{"formula": "Y3Tc", "sg": "Pnma", "xc": "r²SCAN", "theoretical energy band gap [eV]": 0.00}
{"formula": "Li3Pd4Pb", "sg": "I4/mmm", "xc": "r²SCAN", "volume per atom [Å^3/atom]": 14.7}
{"formula": "KNaBi2", "sg": "P4/mmm", "xc": "r2SCAN+rVV10, for the best-conducting or the mean polarisation", "lowest plasmon energy (best-conducting or mean polarization) [eV]": 3.67}
{"formula": "NiFeP2S2", "sg": "P2_1/c", "xc": "r²SCAN", "theoretical energy band gap [eV]": 0.00}
{"formula": "Hg6(B3O6)(AsO4)", "sg": "R3", "xc": "PBEsol", "theoretical minimum vertical gap between the valence and conduction bands [eV]": 2.81}
{"formula": "Cu2ZnSiS4", "sg": "Pc", "xc": "HSE06 with spin-orbit coupling", "theoretical energy band gap [eV]": 3.10, "experimental value": "Cu2ZnSiS4 (orthorhombic, wurtzite-derived, Pmn21): band gap 3.04 eV"}
{"formula": "TlIBrF", "sg": "P2_1/m", "xc": "derived from perturbation theory for the dielectric response (r2SCAN)", "largest minus intermediate principal index of refraction": 0.512}
{"formula": "PrPd5Cu2 (114) surface", "sg": "I4/mmm", "xc": "PBEsol", "γ_surf [J/m2]": 1.48}
{"formula": "Li2BeZnP2", "sg": "P4/nmm", "xc": "r²SCAN", "ΔHf [eV/atom]": -0.59}
{"formula": "SrTeS3", "sg": "P2_12_12_1", "case": "temperature: 300", "xc": "r²SCAN", "4-phonon to total scattering rate ratio for heat-carrying modes (phonon BTE, r2SCAN, 300 K) [%]": 12, "r2SCAN BTE mean free path Λ50 at 50% thermal conductivity accumulation at 300 K [nm]": 7.2}
{"formula": "AgI", "sg": "F-43m", "xc": "r2SCAN+rVV10", "ρ [g cm⁻³]": 5.60, "ΔE vs. competing phases [meV/atom]": 20, "cohesive energy of the solid [eV/atom]": 2.54, "experimental value": "density 5.667 g/cm³ (B3, polycrystal); AgI (phase not stated): cohesive energy 2.353 eV per atom (298 K)"}
{"formula": "Na2PbS2", "sg": "P-3m1", "xc": "r²SCAN", "theoretical minimum vertical gap between the valence and conduction bands [eV]": 2.21}